vdW-DF2 gives Mo(NtBu)2(NMe2)2 adsorbed on bare Mo(110) (non-dissociative adsorption, θ = 0.65 nm⁻²) (remark: at best metastable, as a reacted form is lower in r2SCAN+rVV10) a shortest bond from adsorbed Mo to substrate Mo of 2.73 Å.
ωB97X-D3(BJ) predicts that gaseous NbF5⁻ (doublet, anion of: niobium pentafluoride) has a ZPE of 0.249 eV, a lowest harmonic frequency of 69 cm^-1 and a highest harmonic frequency ω_max of 646 cm^-1.
r2SCAN predicts that a Ga atom (bonded to 4 O; 2.86 Å from the defect) at interstitial H (charge -1; as H on metal; nearest metals In at 1.9 Å, In at 1.9 Å, Ga at 2.8 Å, Ga at 2.9 Å and In at 3.2 Å) in amorphous oxide with a metal composition of In:Ga:Zn = 4:2:3 (remark: not checked against measurements; a learned potential made the glass; usually not the lowest form at this charge; without the cell's charged background, about 0.2 eV higher per unit of positive charge; with the core hole its sign may differ) has an initial-state contribution to the Ga 1s binding energy shift from the average over Ga atoms in the defect-free film of -0.23 eV and an initial-state Ga 1s core-level shift (CLS) from the same atom's binding energy in the pristine structure of -0.31 eV.
ωB97M-V/SMD//B3LYP-D4 predicts that the aqueous cleavage of the Si-N bond of Si(OSi(OH)3)(OH)2-NHSiH3 (a cluster model of nitride with silica on it) by water (helped by H3PO4) (3 additional explicit waters, etchant concentration 1 mol/L, associative mechanism, alternative to the lowest-energy path located) (remark: this method missed its lab check; ωB97M-V's Si-N barriers are far below those from measured etch rates) has a Δ‡G at 25 °C (greatest increase from the reactants or any preceding local minimum) of 39.1 kJ/mol.
CCSD(T)//ωB97X-D3(BJ) predicts that dissociative ionization of gaseous SiCl(OSiH3) into Si(OSiH3) + Cl⁺ + 2 e⁻ by electron impact (remark: not checked against measurements) has a thermochemical threshold at 0 K of 17.53 eV.
r²SCAN + T-matrix and Boltzmann transport gives a substitutional manganese impurity at the magnesium site (Mn_Mg) in B1 MgO (charge q = 0, 2S = 5, n_def = 1×10²⁰ cm⁻³) (remark: this method missed its lab check; leaves out scattering by the defect's spin or reorientation) an average phonon-defect scattering rate at 2 THz due to force-constant changes only of 0.024 ns⁻¹, an average phonon-defect scattering rate at 3 THz due to force-constant changes only of 0.13 ns⁻¹, an average phonon-defect scattering rate at 4 THz due to force-constant changes only of 0.44 ns⁻¹, an average phonon-defect scattering rate at 6 THz due to force-constant changes only of 2.3 ns⁻¹, an average phonon-defect scattering rate at 8 THz due to force-constant changes only of 15 ns⁻¹ and an average phonon-defect scattering rate at 12 THz due to force-constant changes only of 58 ns⁻¹.
harmonic transition-state theory on RPBE//rev-vdW-DF2 gives the reaction Ti(NH3)Br4* → TiBr4* + NH3* on N/Ti-terminated TiN(100) (remark: a lower minimum than the products' lies just after the saddle; only an estimate, as no saddle converged) a log10(k_rev/s⁻¹) at 300 °C, per site at unit coverages of 11.2.
ωB97M-V//ωB97X-D3(BJ) predicts that the gas-phase dissociation SnHMe2⁻ → SnHMe + CH3⁻ (remark: not checked against measurements) has a ΔE of dissociation at 0 K of 3.27 eV.
detailed balance with unit sticking on rev-vdW-DF2 gives CH3F adsorbed on Al/Ni-terminated NiAl(110) (remark: this method missed its lab check on binding energies) a desorption rate constant at 200 °C, log10(k/s⁻¹) of 12.4, a desorption rate constant at 300 °C, log10(k/s⁻¹) of 12.6 and a desorption rate constant at 400 °C, log10(k/s⁻¹) of 12.8.
PBE0-D3(BJ)//ωB97X-D3(BJ) predicts that the unimolecular gas-phase decomposition of Ga(OAc)2 to Ga(OAc) + OAc (remark: not checked against measurements) has a BDE at 0 K of 2.21 eV.
HISS gives a Si dangling bond (backed by three Si) near the interface of HfO2/SiO2 on Si(001) (model 2) (0.6 Å into the Si from interface 4, the lower (001) face of Si against SiO2, Fermi level at the VBM of Si, against H2 molecules) (remark: one site in one model; not checked against measurements) a defect formation energy at charge +1, measured from the H-passivated configuration of the site of 1.24 eV, a defect formation energy at charge 0, measured from the H-passivated configuration of the site of 1.22 eV and a defect formation energy at charge -1, measured from the H-passivated configuration of the site of 2.40 eV.
r2SCAN predicts that the hydrogen interstitial (H_i) in beta-Si3N4 (net charge -1 e) (remark: such values missed their lab check; the frozen core may make Si's shifts 10 to 20% too large) has a Si 2p binding-energy shift from the defect-free crystal in the initial-state approximation (average of 2 atoms 1.6 Å from the defect center) of -0.89 eV, a defect-induced change in the 2p binding energy of one silicon atom 2.3 Å from the center of the defect (initial-state model, relative to the perfect crystal) of -0.58 eV, a Si 2p binding-energy shift from the defect-free crystal in the initial-state approximation (average of 2 atoms 2.6 Å from the defect center) of -0.47 eV, a mean Si 2p BE shift vs. defect-free bulk in the initial-state approximation (2 atoms 3.4 Å from the defect centre, lower-valued of 2 groups at this distance) of -0.52 eV, a Si 2p BE(defective) − BE(pristine), initial state only, single atom, higher-valued of 2 kinds of site at 3.4 Å from the defect centre of -0.36 eV and a defect-induced change in the 2p binding energy of one silicon atom 3.8 Å from the center of the defect (initial-state model, relative to the perfect crystal) of -0.84 eV.